First-principles data

Cr4NbTa (space group I-4m2)
functional: BEEF-vdW
remark: doubtful: it includes the strain energy of another functional's geometry
E_mix (ref. TaCr2 and NbCr2, both Fd-3m): -0.091 meV atom⁻¹